First-principles data

With PBEsol ΔSCF on r²SCAN+rVV10 geometries, we obtain for a surface Ti atom (bonded to 7 Si, and to O of the adsorbate; 0.1 Å below the adsorbate-free surface's top heavy atom; one of 2 alike) beside reacted SO2 (split into 2 × O (on Si and Ti) and S (on Si and Ti)) on pristine C54 TiSi<sub>2</sub>(001) (surface coverage 0.64 nm⁻²) (remark: its lab check passed, but had no case like this; the thin slab distorts; the surface is metastable, as it has a lower form; its calibration, in a metal, may not carry over; other products may be lower) a binding energy of the Ti 2p3/2 photoemission line (zero at the Fermi level, calibrated using one measured line) of 453.83 eV.
With LAK on r²SCAN geometries, we obtain for an O atom (bonded to 2 In and 2 Zn; 2.60 Å from the defect) at two interstitial H from a split H2 (charge 0; as one H on metal and a hydroxyl; the metals nearest to either H are Zn at 1.8 Å, In at 2.0 Å, Zn at 2.5 Å, In at 2.6 Å and In at 2.6 Å) in amorphous In-Zn oxide (In:Zn = 2:1) (remark: such values missed their lab check; a learned potential made the glass) a ¹⁷O NMR quadrupolar coupling parameter C_Q of -1.89 MHz.
Calculations on an O atom (bonded to 1 In and 2 Ga at 1.80 to 2.16 Å) in amorphous 1:4:1 indium-gallium-zinc oxide (pristine structure from quench run 8) with LAK on r²SCAN geometries (remark: such values missed their lab check; a learned potential made the glass) yield a ¹⁷O NMR quadrupolar coupling parameter C_Q of 5.18 MHz.
Calculations on the reaction of the HF<sub>2</sub>⁻ anion with Ge(SiH<sub>3</sub>)(OH)<sub>2</sub>–SiH<sub>3</sub> (model compound for SiGe) that cleaves the Ge–Si linkage in water (1 M etchant, 6 more waters treated explicitly, associative channel) with ωB97M-V/C-PCM//B3LYP-D4 (remark: this method missed its lab check; ωB97M-V's barriers for Ge and SiGe are far above those from measured etch rates) yield a ΔG‡ at 25 °C (maximum rise in G from the reactants or any prior minimum) of 135.8 kJ/mol and a per-bond log10 TST rate (rate in s⁻¹) for 1 M etchant at T = 25 °C of -11.0.
With DD-PBE0 on HSE06 geometries, we obtain for a defect pair of a substitutional Zr impurity at the Al site and a substitutional Ga impurity at the Al site (Zr<sub>Al</sub>–Ga<sub>Al</sub>) in AlN (charge 0, spin 1/2, about Cs symmetry, nucleus: Al with 4 N at 1.85 to 1.90 Å, 3.25 Å from the atom with the most spin, mean of 2 alike) (remark: the isotropic part lacks core polarization) an a<sub>iso</sub>(²⁷Al) of 5.28 MHz and a ²⁷Al dipolar hyperfine coupling b (A<sub>∥</sub> = a<sub>iso</sub> + 2b) of 0.70 MHz.
Calculations on the gas-phase dissociative ionization e⁻ + Pt(C2Me2)(CO)2 → Pt(CO)2 + MeC≡CMe⁺ + 2 e⁻ (C2Me2: 2-butyne) with PBE0-D3(BJ)//ωB97X-D3(BJ) (remark: not checked against measurements) yield a thermochemical threshold at 0 K of 10.51 eV.
With transition-state theory on HSE06-D3(BJ)//r²SCAN+rVV10 with a CCSD(T) cluster correction, we obtain for the etch step (*O)2SiF2 + H2O(g) → (*O)SiF2(OH) + *OH (H2O breaking the Si-O back bond; once the site has reacted with 1 HF) on NH<sub>2</sub>-terminated α-cristobalite SiO<sub>2</sub>(101) at 4.9 NH<sub>2</sub> nm⁻² (in-plane cell area of 1.63 nm²) (remark: r2SCAN+rVV10 missed its lab check on barriers; the surface is metastable, as it has a lower form) a log10 of the elementary-step rate per free surface site in s⁻¹ from the gas at p = 1 Torr and T = 25 °C of -16.7, a log10 of the elementary-step rate per free surface site in s⁻¹ from the gas at p = 1 Torr and T = 250 °C of -8.9, a log10 of the elementary-step rate per free surface site in s⁻¹ from the gas at p = 1 Torr and T = 600 °C of -4.7, a log10 of the rate constant in s⁻¹ for reaction from the adsorbed state at 25 °C of -13.2, a log10 of the rate constant in s⁻¹ for reaction from the adsorbed state at 250 °C of -2.9 and a log10 of the rate constant in s⁻¹ for reaction from the adsorbed state at 600 °C of 2.6.
With DFT (r2SCAN), we obtain for an O atom (neighbours Ga at 1.85 Å (which has 3 O), In at 2.23 Å (5 O), In at 2.27 Å (6 O); 3.12 Å from the defect) at an O vacancy with one H 2.6 Å away (charge 0; as H on metal; the missing O was bonded to 2 In and 1 Ga; the metals nearest to the vacant site are Ga at 1.9 Å, In at 2.3 Å, In at 2.3 Å, Ga at 3.0 Å and In at 3.4 Å) in amorphous In-Ga oxide (In:Ga = 3:1) (remark: a learned potential made the glass; this form is never the stable one in HSE06) a s-projected atomic spin population (PAW sphere) of 0.005 electrons and a p contribution to the atom's net spin in its projector augmented-wave (PAW) sphere of 0.072 electrons.